CaMnO(SeO3) (P-1)
functional: r2SCAN+U
largest atom-resolved magnetic moment: 3.99 μB
J$_{s}$: 0.00 T
FM stabilisation energy against the most favourable competing order: -71 meV per magnetic atom

Ni2Sc2O5 (Cmc21)
functional: r2SCAN+U
largest atom-resolved magnetic moment: 1.67 μB
J$_{s}$: 0.00 T
FM stabilisation energy against the most favourable competing order: -44.5 meV per magnetic atom

SrRuO$_{5}$ (P2$_{1}$/c)
functional: r2SCAN
remark: the magnetic order is undecided
largest atom-resolved magnetic moment: 0.76 μB
J$_{s}$: 0.11 T
FM stabilisation energy against the most favourable competing order: -1 meV per magnetic atom

Ca$_{2}$CrOsO$_{6}$ (P2$_{1}$/c)
functional: r2SCAN
largest atom-resolved magnetic moment: 2.23 μB
J$_{s}$: 0.00 T
FM stabilisation energy against the most favourable competing order: -177 meV per magnetic atom

Cu3NiO5 (P-1)
functional: r2SCAN+U
largest atom-resolved magnetic moment: 1.56 μB
FM stabilisation energy against the most favourable competing order: -7 meV per magnetic atom

Ni$_{2}$InAlO$_{5}$ (C2/m)
functional: r2SCAN+U
largest atom-resolved magnetic moment: 1.70 μB
J$_{s}$: 0.00 T
FM stabilisation energy against the most favourable competing order: -39.7 meV per magnetic atom

Mg$_{3}$CrSe$_{4}$ (Pm-3m)
functional: r2SCAN
largest atom-resolved magnetic moment: 3.72 μB
J$_{s}$: 0.29 T
magnitude of the spin polarisation of the Fermi-level density of states: 100 %
FM stabilisation energy against the most favourable competing order: 99 meV per magnetic atom

CrV$_{2}$O$_{5}$ (Cc)
functional: HSE06
largest atom-resolved magnetic moment: 2.41 μB
J$_{s}$: 0.00 T
FM stabilisation energy against the most favourable competing order: -7 meV per magnetic atom

LiV2O4 (Imma)
functional: r2SCAN+U
largest atom-resolved magnetic moment: 1.42 μB
J$_{s}$: 0.00 T
FM stabilisation energy against the most favourable competing order: -3 meV per magnetic atom

Sr$_{2}$MoOS$_{3}$ (P4/mmm)
functional: r2SCAN
remark: the magnetic order is undecided
largest atom-resolved magnetic moment: 1.21 μB
J$_{s}$: 0.00 T
magnitude of the spin polarisation of the Fermi-level density of states: 2 %

Fe$_{2}$SiO$_{4}$ (Fddd)
functional: r2SCAN
largest atom-resolved magnetic moment: 3.34 μB
J$_{s}$: 0.00 T
FM stabilisation energy against the most favourable competing order: -27 meV per magnetic atom
expt.: Fe2SiO4 (Pnma): ordered moment 4 μB (for Fe, 4.2 K, Fe I site)

Fe2AlSb (P4mm)
functional: r2SCAN+rVV10
remark: the magnetic order is undecided
largest atom-resolved magnetic moment: 2.67 μB
J$_{s}$: 0.00 T
magnitude of the spin polarisation of the Fermi-level density of states: 0.00 %
FM stabilisation energy against the most favourable competing order: -5 meV per magnetic atom

Li$_{2}$Mg$_{2}$Ni$_{2}$IrO$_{8}$ (Cmm2)
functional: r2SCAN+U
largest atom-resolved magnetic moment: 1.60 μB
J$_{s}$: 0.00 T
FM stabilisation energy against the most favourable competing order: -88 meV per magnetic atom

Zr$_{2}$MoN$_{3}$ (Cmcm)
functional: r2SCAN
largest atom-resolved magnetic moment: 0.15 μB
J$_{s}$: 0.00 T
magnitude of the spin polarisation of the Fermi-level density of states: 0.00 %
FM stabilisation energy against the most favourable competing order: -12.7 meV per magnetic atom

Y$_{2}$Ni$_{2}$S$_{5}$ (P4/mmm)
functional: r2SCAN+rVV10
remark: the magnetic order is undecided
largest atom-resolved magnetic moment: 0.46 μB
J$_{s}$: 0.07 T
magnitude of the spin polarisation of the Fermi-level density of states: 64 %
FM stabilisation energy against the most favourable competing order: 0.0 meV per magnetic atom

ScMoO2 (P-1)
functional: r2SCAN
largest atom-resolved magnetic moment: 0.68 μB
J$_{s}$: 0.00 T
magnitude of the spin polarisation of the Fermi-level density of states: 0.00 %

SrMnO$_{2}$(SO$_{4}$) (P-1)
functional: r2SCAN+U
largest atom-resolved magnetic moment: 2.50 μB
J$_{s}$: 0.00 T
FM stabilisation energy against the most favourable competing order: -28 meV per magnetic atom

FePdAl$_{2}$ (Fm-3m)
functional: r2SCAN+rVV10
largest atom-resolved magnetic moment: 1.87 μB
J$_{s}$: 0.00 T
magnitude of the spin polarisation of the Fermi-level density of states: 0.00 %
FM stabilisation energy against the most favourable competing order: -113 meV per magnetic atom

TiMnH (R3)
functional: r2SCAN
largest atom-resolved magnetic moment: 2.63 μB
J$_{s}$: 0.69 T
magnitude of the spin polarisation of the Fermi-level density of states: 22 %
FM stabilisation energy against the most favourable competing order: 50 meV per magnetic atom

Gd$_{2}$RuO$_{5}$ (C2)
functional: r2SCAN
largest atom-resolved magnetic moment: 6.83 μB
J$_{s}$: 0.00 T

ScCoNi3As4 (P3m1)
functional: r2SCAN+rVV10
largest atom-resolved magnetic moment: 2.03 μB
magnitude of the spin polarisation of the Fermi-level density of states: 13 %

CuSnOF$_{7}$ (P-1)
functional: r2SCAN+rVV10
largest atom-resolved magnetic moment: 1.11 μB
J$_{s}$: 0.00 T
magnitude of the spin polarisation of the Fermi-level density of states: 0.00 %
FM stabilisation energy against the most favourable competing order: -47 meV per magnetic atom

Fe$_{6}$Al$_{2}$C (Fm-3m)
functional: PBEsol
largest atom-resolved magnetic moment: 1.52 μB
J$_{s}$: 1.17 T
magnitude of the spin polarisation of the Fermi-level density of states: 38 %

Mn2CrO6 (P42/mnm)
functional: r2SCAN+U
largest atom-resolved magnetic moment: 2.56 μB
J$_{s}$: 0.00 T
FM stabilisation energy against the most favourable competing order: -16 meV per magnetic atom

inverse Heusler V$_{2}$FeAl
functional: r2SCAN
largest atom-resolved magnetic moment: 1.91 μB
J$_{s}$: 0.67 T
magnitude of the spin polarisation of the Fermi-level density of states: 19 %

MnTiO4 (I41md)
functional: SCAN
largest atom-resolved magnetic moment: 2.34 μB
J$_{s}$: 0.00 T
FM stabilisation energy against the most favourable competing order: -19 meV per magnetic atom

Ag3V4O12 (C2)
functional: r2SCAN
largest atom-resolved magnetic moment: 0.26 μB
J$_{s}$: 0.04 T
magnitude of the spin polarisation of the Fermi-level density of states: 100 %
FM stabilisation energy against the most favourable competing order: 10 meV per magnetic atom

La2Ni2Se5 (P21/m)
functional: r2SCAN+rVV10
largest atom-resolved magnetic moment: 1.25 μB
J$_{s}$: 0.00 T
magnitude of the spin polarisation of the Fermi-level density of states: 0.00 %

Nb2MoO7 (P1)
functional: r2SCAN+rVV10
largest atom-resolved magnetic moment: 0.37 μB
J$_{s}$: 0.01 T
magnitude of the spin polarisation of the Fermi-level density of states: 19 %

VO$_{2}$ (Pbcn)
functional: r2SCAN+U
largest atom-resolved magnetic moment: 0.88 μB
J$_{s}$: 0.40 T
magnitude of the spin polarisation of the Fermi-level density of states: 100 %
FM stabilisation energy against the most favourable competing order: 17.5 meV per magnetic atom

KAg$_{4}$Fe$_{3}$F$_{14}$ (R-3m)
functional: r2SCAN
remark: the magnetic order is undecided
largest atom-resolved magnetic moment: 3.94 μB
J$_{s}$: 0.18 T
FM stabilisation energy against the most favourable competing order: -73.1 meV per magnetic atom

Ba$_{2}$VP$_{4}$ (I-42d)
functional: r2SCAN
largest atom-resolved magnetic moment: 0.98 μB
J$_{s}$: 0.06 T
FM stabilisation energy against the most favourable competing order: 13 meV per magnetic atom